DFT-PBEsol run on rock-salt lead selenide finished: calculated E_gap (HOMO-LUMO) = 0.165 eV
HSE06@PBE run on Mo3SSe3Te2, neutral Mo-site vacancy (V_Mo) (next to 2 S, 2 Se and 2 Te) in a sheet, periodic cell with 27 atoms (remark: doubtful: the step to a band edge, which was taken from another method's bands, may not hold here) finished: calculated E_gap (HOMO-LUMO) = 0.561 eV
HSE06@PBE run on Sb4SeTe5, neutral Te-site vacancy (V_Te) (site 2 of 3) in a sheet, periodic cell with 20 atoms finished: calculated E_gap (HOMO-LUMO) = 0.434 eV
DFT-PBE run on In2GaAs3 in Cm, neutral Ga-on-As antisite (Ga_As) (next to 2 Ga and 2 In), 30-atom simulation cell, -1% equibiaxial strain parallel to (001) finished: calculated E_gap (HOMO-LUMO) = 0.000 eV
DFT (LDA) run on CdMg5Te6 in C2, Al dopant on a Mg site (Al_Mg) (site 3 of 3), site fraction 1/15 finished: calculated E_gap (HOMO-LUMO) = 0.000 eV
HSEsol run on lithium zinc phosphide in F-43m, neutral P-on-Zn antisite (P_Zn), periodic cell with 24 atoms finished: calculated E_gap (HOMO-LUMO) = 0.000 eV
DFT-r2SCAN run on Ge6Si in C2/m, As dopant on a Ge site (As_Ge) (site 4 of 6), site fraction 1/36 finished: calculated E_gap (HOMO-LUMO) = 0.000 eV
PBE+D3(BJ) run on arsenic telluride in C2/m, Ge dopant on an As site (Ge_As) (next to 6 Te), site fraction 1/12 finished: calculated E_gap (HOMO-LUMO) = 0.000 eV
DFT (LDA) run on LiSbBr4 in R-3m finished: calculated E_gap (HOMO-LUMO) = 0.050 eV
DFT-PBE run on HfSiS in P4/nmm, Zr dopant on a Hf site (Zr_Hf), -1% (001) epitaxial strain, dopant fraction 1/8 finished: calculated E_gap (HOMO-LUMO) = 0.000 eV
rVV10 run on Zr2SSe2Te in P3m1, Ta dopant on a Zr site (Ta_Zr) (6-fold site), site fraction 1/8 (remark: doubtful: the moment doesn't fit the electron count, so bands are partly filled on this k-mesh) finished: calculated E_gap (HOMO-LUMO) = 0.000 eV
vdW-DF-cx run on In2PSb in P3m1, neutral In-site vacancy (V_In) (next to 3 P and 1 Sb), periodic cell with 36 atoms finished: calculated E_gap (HOMO-LUMO) = 0.000 eV
DFT-HSE06 run on α2-Ti3Ga finished: calculated E_gap (HOMO-LUMO) = 0.000 eV
DFT-PBEsol run on Mg2Hg2TeSe3 in R3m, I dopant on a Se site (I_Se) (site 2 of 3), site fraction 1/12 finished: calculated E_gap (HOMO-LUMO) = 0.000 eV
HSE06@PBE run on CdHg3I8 in P-42m, neutral I-site vacancy (V_I) (next to 1 Cd and 1 Hg), periodic cell with 24 atoms finished: calculated E_gap (HOMO-LUMO) = 0.867 eV, cell spin magnetic moment = 1 μB, max. atomic spin moment m_s = 0.218 μB
rev-vdW-DF2 run on GeSb2SeTe3 in R3m, P dopant on a Te site (P_Te) (next to 3 Sb), site fraction 1/12 finished: calculated E_gap (HOMO-LUMO) = 0.000 eV
DFT-r2SCAN run on R8 silicon finished: calculated E_gap (HOMO-LUMO) = 0.000 eV
DFT-PBEsol run on In3As2Sb in P3m1, neutral Sb-site vacancy (V_Sb), periodic cell with 24 atoms (remark: doubtful: the moment doesn't fit the electron count, so bands are partly filled on this k-mesh) finished: calculated E_gap (HOMO-LUMO) = 0.000 eV
DFT-PBEsol run on Cu2ZnGeTe4 in I-4, under +0.8% of biaxial strain in the (001) plane finished: calculated E_gap (HOMO-LUMO) = 0.000 eV
DFT (LDA) run on InGaPAs in Pmm2 finished: calculated E_gap (HOMO-LUMO) = 0.050 eV
DFT (LDA) run on In2GaAl2Sb5 in Cm finished: calculated E_gap (HOMO-LUMO) = 0.138 eV, calculated largest energy gap near the Fermi level = 0.466 eV
DFT-PBEsol run on Y2Sc3N5 in C2/m, Hf substituting for Sc (site 1 of 2), 1 in 9 finished: calculated E_gap (HOMO-LUMO) = 0.000 eV
DFT-PBEsol run on Cd3Hg3STe5 in Cm finished: calculated E_gap (HOMO-LUMO) = 0.000 eV
PBE+D3(BJ) run on K2AgBi in Cmcm, neutral Ag-on-Bi antisite, 32-atom cell finished: calculated E_gap (HOMO-LUMO) = 0.000 eV